Calculated properties

At the r2SCAN level, LuMgNO (P4/mmm) (on the lattice of LuFeNO) (remark: without LO-TO splitting) shows a highest-frequency Γ mode without LO–TO splitting of 600 cm-1.

According to PET-OMat-S (machine-learned potential), Fe3GeAl2 (P4/mmm) has a wavenumber of the lowest-lying optical phonon at the Brillouin zone centre (negative if imaginary) of 140.0 cm-1.

According to PBEsol, ScSb2Se3SBr (Cm) has a calculated band gap of 1.08 eV.

According to HISS+SOC, In3SbSeS (Cmcm) has a volume of 25.0 Å^3/atom.